First-principles data

DFT (PBEsol) run on TiAl3-type VPt3, Ni-for-Pt substitution (Ni_Pt) (site 1 of 2), 1/24 substitution (remark: doubtful: the cells may be in different spin or electronic states, so their differences needn't come from the stated change) finished: density of states within about 0.4 eV of the Fermi level = 0.963 states/eV per atom, spin polarisation near the Fermi level = 4.07 %, net spin moment of the cell = 1.019 μB, largest spin moment on one atom = 0.605 μB